Calculated properties

With r2SCAN, we obtain for N on O's site next to a vacancy of Mg in MgO (Fm-3m) (in its lowest form at each charge) (remark: the supercell may bias an open shell's anisotropy; not checked against measurements) a lowest eigenvalue of the elastic dipole tensor in charge state -2, with the Fermi level at the VBM (positive for lattice expansion) of 5.7 eV, a middle eigenvalue of the elastic dipole tensor, charge state -2, EF at the valence band maximum (positive for lattice expansion) of 8.0 eV and a most positive principal value of the elastic dipole tensor for charge state -2, Fermi level pinned at the VBM (positive for an expansive defect) of 8.0 eV. Calculations on a missing Zn atom in zincite (ZnO) (charge -1, spin 1/2, about Cs symmetry, nucleus: Zn with 4 O at 1.89 to 2.02 Å, 5.18 Å from the atom with the most spin, mean of 2 alike) with r²SCAN on HSE06 geometries yield a ⁶⁷Zn quadrupolar coupling constant CQ of -15.2 MHz and a Voronoi spin population of the atom of 0.005 electrons. With HSE06, we obtain for wurtzite GaN with Ca on 8.33% of the cation sites and Si on 8.33% of the cation sites (stress-free, one quasi-random Ga40Ca4Si4N48 cell) (remark: the same calculation in r2SCAN+rVV10 missed its lab check) an optical dielectric constant normal to the c-axis of 5.06 and an ε∞ parallel to c of 5.19. With HSE06 on r²SCAN geometries, we obtain for N solute atom at an As lattice site, coherent TB on (111), in InAs (F-43m, cubic) (rotational twin, defect charge q = 0) (remark: not checked against measurements) a segregation energy at the site closest to the fault plane (negative = bound) of -0.014 eV. Calculations on polar orthorhombic (Pca21) ZrO2 with Ce on 12.5% of the cation sites ((111) film at +2% biaxial strain, one quasi-random Zr28Ce4O64 cell) with r²SCAN+rVV10 (remark: not checked against measurements) yield a direction-averaged clamped-strain static permittivity of 31.0, an out-of-plane static relative permittivity of the film, strain-clamped of 29.6, a direction-averaged optical permittivity of 5.29, a clamped static relative permittivity along a (long axis) of 24.4, a static dielectric constant along b at fixed strain of 32.3 and an ε33^S (static, polar axis c) of 36.4. With HSE06 on r²SCAN geometries, we obtain for an O atom (bonded to 1 In and 2 Ga; 2.85 Å from the defect) at an O vacancy holding one H (charge +1; as H on metal; the missing O was bonded to 2 In, 1 Ga and 1 Zn; nearest metals Ga at 1.9 Å, In at 2.4 Å, In at 2.5 Å, Zn at 2.6 Å and In at 3.4 Å) in amorphous In-Ga-Zn-O (In:Ga:Zn = 3:1:1) (remark: such values missed their lab check; a learned potential made the glass) a NQCC C_Q for ¹⁷O of 5.46 MHz. With RPBE//rev-vdW-DF2, we obtain for the elementary step CHNC(CH3)NC* + O* → CNC(CH3)NC* + OH* on Co(0001) (remark: not checked against measurements) a reaction energy at infinite separation of the adsorbed species of -0.46 eV. Calculations on polar orthorhombic (Pca21) Hf0.5Zr0.5O2 with Ba on 3.12% of the cation sites and compensating vacancies on 1.56% of the O sites ((111) film at -2% biaxial strain, one quasi-random Zr16Hf15BaO63 cell) with LDA (remark: not checked against measurements) yield a lattice constant a of 5.172 angstrom, a cell parameter b of 4.965 angstrom and a c of 5.000 angstrom. Calculations on an N atom (bonded to 5 Ti at 2.10 to 2.20 Å; in the electrode's outer plane) in a stack of amorphous SiO2 sandwiched between TiN(001) electrodes with 1.7 additional O atoms/nm² with r2SCAN (remark: one small model of the interface) yield a N Bader charge (ground state) of -1.73 e. Calculations on F in an interstitial position in InGaZnO4 (P2/m, monoclinic) (cation-ordered cell, M = 1 μB at charge 0, M = 0 μB at charge -1) with HISS + one-dimensional multiphonon theory with HSE06 coupling (remark: one vibration describes it poorly; from an extrapolated curve; other routes probably dominate; such values missed their lab check badly, and real capture can be far faster) yield a hole-capture cross section of the -1 charge state at room temperature, direct multiphonon process of 1.3e-14 cm². With r2SCAN, we obtain for C (Fd-3m) (in tension along [100], other stresses relaxed) a lateral strain ε_lat normal to the plane containing the load axis and [010] at 30% longitudinal tensile strain of 1.5 %, a lateral strain ε_lat normal to the plane containing the load axis and [010] at 32.5% longitudinal tensile strain of 1.9 %, a lateral strain ε_lat normal to the plane containing the load axis and [010] at 35% longitudinal tensile strain of 2.4 %, a lateral strain ε_lat normal to the plane containing the load axis and [010] at 37.5% longitudinal tensile strain of 2.9 %, a lateral strain ε_lat normal to the plane containing the load axis and [010] at 40% longitudinal tensile strain of 3.5 % and a lateral strain ε_lat normal to the plane containing the load axis and [010] at 42.5% longitudinal tensile strain of 3.9 %. Calculations on cerium-doped R3m InGaZnO4 with a dopant concentration of 1.4×10²¹ cm⁻³ (11.1% of the gallium sites) (crystal with separate Ga and Zn layers, neutral dopants in a periodic supercell, undoped r2SCAN lattice parameters, without SOC) with LAK on r²SCAN geometries (remark: not checked against measurements; dopant states pin the Fermi level, so the carrier count is an estimate) yield a M_rms·V_cell for dopant scattering of electrons (q = 0.73 Å⁻¹, states 1.51 eV from Ec) of 77 eV Å³. Calculations on an O atom (bonded to 4 In; 2.87 Å from the defect) at an O vacancy holding one H (charge -1; as H on metal; the missing O was bonded to 3 In; nearest metals In at 2.1 Å, In at 2.2 Å, In at 2.3 Å, In at 2.6 Å and In at 3.6 Å) in amorphous In-Ga-Zn oxide (In:Ga:Zn = 10:1:1) with LAK on r²SCAN geometries (remark: such values missed their lab check; a learned potential made the glass; it may ionize in a larger cell; metals trap two of the electrons, and in HSE06 such forms are almost never as stable as charge +1) yield a NQCC C_Q for ¹⁷O of 1.44 MHz. With ωB97M-V/C-PCM//B3LYP-D4, we obtain for the aqueous cleavage of the Si-N bond of SiF3-N(SiH3)2 (a cluster model of silicon nitride) by water (helped by H3PO4) (3 further explicit waters, etchant at 1 mol/L, associative path) (remark: this method missed its lab check) a G_rel of the 4th TS (Si–N bond-breaking step, 25 °C, separated reactants as reference) of 19.9 kJ/mol and a ΔG(separated reactants → product complex) at 25 °C of -1.5 kJ/mol. With HSE06-D3//r²SCAN+rVV10, we obtain for SF4 on fluorinated α-Al2O3(0001) with 15.3 bridging F/nm² (adsorbed as the whole molecule, 0.73 per square nanometre) (remark: not checked against measurements) an energy of adsorption, negative when adsorption is favorable of -0.27 eV. With LAK on r²SCAN geometries, we obtain for an O atom (bonded to 1 In and 3 Ga at 1.86 to 2.16 Å) in indium gallium oxide (amorphous, 1 In per 2 Ga) (quenched structure 1, no defects) (remark: such values missed their lab check; a learned potential made the glass) a NQCC C_Q for ¹⁷O of 2.48 MHz. Calculations on Hf0.5Zr0.5O2 in the tetragonal P42/nmc structure with Al replacing 12.5% of the cations, charge-balanced by vacancies on 3.12% of the O sites (epitaxially strained to the (001) plane of the polar phase at 0% biaxial strain, in its own lowest-energy orientation, single Hf14Zr14Al4O62 SQS) with r²SCAN+rVV10 (remark: not checked against measurements; the tetragonal cell is distorted, and is tetragonal only on average) yield a direction-averaged optical permittivity of 4.68. With RPBE on r²SCAN geometries, we obtain for the recoil ejection of Al from the surface of bare Al(111) (kick 50° from the outward normal at a random open azimuth to the Al atom, which has 9 Al-Al bonds to the surface and is outermost, 0.83 nm² cell at 0 K) (remark: the same calculation in r2SCAN missed its lab check on differences between elements' cohesive energies) an unrelaxed removal energy of neutral Al (all atoms fixed) of 3.64 eV. With r2SCAN, we obtain for wurtzite Al0.67Sc0.33N co-doped with Ca (2.08% of cation sites) and Ti (2.08% of cation sites) (zero external stress, random alloy modelled by one Al30Sc16TiCaN48 SQS) a vL along c at constant D of 8.66 km/s. With PBEsol (partly with r²SCAN force constants) + T-matrix and Boltzmann transport, we obtain for Co on B's site in BN (F-43m) (charge -1, 3 unpaired electrons, no free-carrier scattering, 1e20 defects/cm³) (remark: the same calculation in r2SCAN missed its lab check on dopants that give free carriers; the defect's scattering is probably a little low; leaves out scattering by the defect's spin or reorientation) a κ_lat at room temperature with the defect modeled as a pure force-constant perturbation of 502 W/m-K. Calculations on gaseous NHCl (name: chlorohydridonitrogen) with CCSD(T)//ωB97X-D3(BJ) (remark: not checked against measurements; spin-contaminated) yield an ionization energy without geometry relaxation of 10.63 eV. With HSE06, we obtain for P on C's site next to a vacancy of C in 4H-SiC (P63mc) (4H polytype, charge 0, spin 1/2, on the hexagonal site of C and the quasi-cubic site of C, about Cs symmetry, nucleus: Si with 2 C at 1.95 Å, 1 P at 2.26 Å and 1 Si at 2.37 Å, 2.83 Å from the atom with the most spin) (remark: this charge is never the stable one) a Voronoi spin population of the atom of 0.114 electrons, a PAW-sphere s spin population of the atom of -0.001 electrons, a local p-channel spin population (PAW-sphere projection) of 0.007 electrons and an integrated d spin density inside the atomic PAW sphere of 0.021 electrons. Calculations on the etch step (*Ge)(*GeH)(*Si)Si(OH) + HCl(g) → (*Ge)(*GeH)(*Si)SiCl + H2O(g) (HCl replacing OH) on Si0.5Ge0.5(100), with OH on each dimer's Si and H on its Ge, on alternate sides of the row (at the Si that starts bonded to O at 1.66, Si at 2.36, Ge at 2.40 and Ge at 2.47 Å, whose 1.66 Å bond breaks, 1.22 nm² cell) with transition-state theory on HSE06-D3(BJ)//r²SCAN+rVV10 with a ωB97M-V cluster correction (remark: r2SCAN+rVV10 missed its lab check on barriers; one random arrangement of the alloy) yield a decadic logarithm of the barrier-crossing frequency per vacant site in s⁻¹ from the gas at 1 Torr and 25 °C of -6.7, a decadic logarithm of the barrier-crossing frequency per vacant site in s⁻¹ from the gas at 1 Torr and 250 °C of -2.9, a decadic logarithm of the barrier-crossing frequency per vacant site in s⁻¹ from the gas at 1 Torr and 600 °C of -0.9, a log10(k/s⁻¹) for barrier crossing from the adsorbed state at 25 °C of -3.1, a log10(k/s⁻¹) for barrier crossing from the adsorbed state at 250 °C of 3.4 and a log10(k/s⁻¹) for barrier crossing from the adsorbed state at 600 °C of 6.9. Calculations on Ge (Fd-3m) with B on 3.12% of the Ge sites (1.4×10²¹ cm⁻³) (periodic array of neutral dopants, at the undoped r2SCAN lattice, no spin-orbit coupling, conduction band edge taken at L) with LAK on r²SCAN geometries (remark: not checked against measurements) yield a CBM-referenced Gamma-valley energy of the dopant-free host of 0.032 eV, a doping-induced change in the conduction valley offset EΓ − Ec of -0.025 eV, a conduction valley offset ΔEΔ from the band edge at k/kX = 0.81 in the undoped crystal of 0.301 eV and a change with doping in the height above the conduction band edge of the valley lying 0.81 of the way from Γ to X of 0.032 eV.